Calculated properties

| Compound | Symmetry | Case | Functional | Remark | E_surf [J m-2] | experiment |
|---|---|---|---|---|---|---|
| alpha-Zr | P63/mmc | (0001) surface, 10.3 Å film | GGA-PBE | - | 1.62 | Zr (α (hcp), P63/mmc): mean surface energy 1.9 J/m² |
| InAl2As3 | P3m1 | (11-20) surface, 4.1 Å film | GGA-PBE | doubtful: it includes the strain energy of another functional's geometry | 0.47 | - |
| TaVP2(100) slab | Imm2, no. 44 | 6.4 Å thick film | GGA-PBEsol | - | 2.92 | - |
| TiAs2(010) slab | Pnnm, no. 58 | 3.3 Å thick film | PET-MAD-S 1.6 (machine-learned potential) | doubtful | 0.78 | - |
| Al2NP(11-20) slab | R-3m, no. 166 | 9.4 Å thick film | GGA-PBEsol | - | 0.41 | - |
| WMo3 | R-3m | (0001) surface, 5.5 Å film | EAM (force field) | - | 2.91 | - |
| ordered Sc0.6Al0.4N(100) slab | C2/m, no. 12 | 13.2 Å thick film | GGA-PBE | doubtful: it includes the strain energy of another functional's geometry | 2.90 | - |
| rutile SnO2(100) slab | P42/mnm, no. 136 | 9.7 Å thick film | CHGNet 0.3.0 (machine-learned potential) | - | 0.94 | - |
| WSiGe(0001) slab | P3212, no. 153 | 4.5 Å thick film | r²SCAN | doubtful: this method may have relaxed the cell to another structure than the given one | 1.80 | - |
| Ta3CN2(010) slab | Amm2, no. 38 | 13.8 Å thick film | GGA-PBE | - | 3.03 | - |
| ordered Cd0.2Zn0.8S0.2Te0.8(100) slab | Imm2, no. 44 | 6.5 Å thick film | GGA-PBE | - | 0.27 | - |
| CdSe(110) slab | Fm-3m, no. 225 | 6.0 Å thick film | r²SCAN | - | 0.72 | - |
| L12 Fe3Ni(111) slab | Pm-3m, no. 221 | 4.0 Å thick film | PET-OMat-S (machine-learned potential) | - | 2.14 | - |
| ScInN2 | P3m1 | (11-20) surface, 5.3 Å film | LDA | - | 1.80 | - |
| CoAg(11-20) slab | R-3m, no. 166 | 5.4 Å thick film | GGA-PBE | - | 1.10 | - |
| CdH2(111) slab | Fm-3m, no. 225 | 14.6 Å thick film | PET-OMat-S (machine-learned potential) | doubtful: the cells may differ in a second way, such as a distortion that only some of them made, so their differences needn't come from the stated change | -0.03 | - |
| Sn(001) slab | Cmce, no. 64 | 6.5 Å thick film | GGA-PBEsol | doubtful: it includes the strain energy of another functional's geometry | 0.44 | Sn (I41/amd): mean surface energy 0.673 J/m² (at melting point, in vacuum, zero creep) |
| Ga3As2Sb(11-20) slab | P3m1, no. 156 | 6.2 Å thick film | vdW-DF-cx | doubtful: it includes the strain energy of another functional's geometry | 0.71 | - |
| W2MoSi6(001) slab | C222, no. 21 | 13.1 Å thick film | PET-MAD-S 1.6 (machine-learned potential) | - | 1.87 | - |
| P2Te3(010) slab | Pnma, no. 62 | 3.8 Å thick film | LDA | doubtful: it includes the strain energy of another functional's geometry | 0.23 | - |
| L11 PtCu(10-10) slab | R-3m, no. 166 | 5.5 Å thick film | GGA-PBE | - | 1.79 | - |
| L12 MnPt3(111) slab | Pm-3m, no. 221 | 11.3 Å thick film | GGA-PBE | - | 1.64 | - |
| RhSi(010) slab | P21/c, no. 14 | 6.9 Å thick film | RPBE | doubtful: it includes the strain energy of another functional's geometry | 1.59 | - |
| Nb2CN(11-20) slab | P3m1, no. 156 | 9.8 Å thick film | GGA-PBE | doubtful: it includes the strain energy of another functional's geometry | 1.47 | - |